Simulation summary

| crystal | symmetry | theory | energy of formation [eV per atom] |
|---|---|---|---|
| Pd₃NiHf₃As₄ | Pm | DFT-r2SCAN | -0.82 |
| Pd₄TiHf₂P₄ | Pm | DFT-r2SCAN | -0.97 |
| Ti7NiC5 | Cmcm | DFT-r2SCAN | -0.87 |
| TaNbSb4 | Cm | DFT-r2SCAN | -0.25 |
| CuZnTe2 | I-42d | r2SCAN+rVV10 | -0.25 |
| Ti₃Am₃MnNaO₁₂ | P1 | r2SCAN+U | -3.12 |
| Am2O2At | C2/m | DFT-r2SCAN | -2.68 |
| GdNaGe₂O₆ | C2/c | DFT-r2SCAN | -2.38 |
| PdCo₂ | Pnma | DFT-r2SCAN | 0.06 |
| IrHf₆Sb₂ | P6̄2m | DFT-r2SCAN | -0.67 |
| ZrPbSr₂O₆ | P2₁/c | DFT-r2SCAN | -2.76 |
| Ba6Sr2Au | Fm-3m | DFT-r2SCAN | -0.17 |
| MgCaCs₂As₂ | Ibam | r2SCAN+rVV10 | -0.96 |
| Sn₂RhLa₆ | P6̄2m | DFT-r2SCAN | -0.68 |
| GaHf₂ | I4/mcm | DFT-r2SCAN | -0.47 |
| Nb2CuIn | P4/mmm | DFT-r2SCAN | -0.01 |
| Al₄Pt₃MgSr₂ | P4̄m2 | DFT-r2SCAN | -0.83 |
| Ca₆Te₄O₁₂Br₄ | C2/m | DFT-r2SCAN | -2.21 |
| Fe₁₃Y₃B₂ | P6/mmm | DFT-r2SCAN | -0.11 |
| CuAu4Zn5 | P4/mmm | DFT-r2SCAN | -0.19 |
| Li4Y3ScS8 | R-3m | DFT-r2SCAN | -2.09 |
| ZrCuZn3 | P21/m | DFT-r2SCAN | -0.21 |
| rubidium | I4/mmm | DFT-r2SCAN | 0.00 |
| NbFe₂Sr₃O₉ | P3̄m1 | r2SCAN+U | -2.70 |
| AlAuHf | P6̄m2 | DFT-r2SCAN | -0.60 |
| Ba3LaO4 | C2/m | DFT-r2SCAN | -2.86 |
| GdKRb₂I₆ | C2 | r2SCAN+rVV10 | -1.63 |
| C₁₆H₁₈N₂O₃S | P1̄ | r2SCAN+rVV10 | -0.18 |
| Cu₂EuSrSe₂F₂ | P4mm | DFT-r2SCAN | -2.23 |
| Al₁₁RhMg₁₇ | Cm | DFT-r2SCAN | -0.09 |
| PuYCaO₆ | P3̄1c | r2SCAN+U | -3.00 |
| Mg₃Sc | Fm3̄m | DFT-r2SCAN | -0.03 |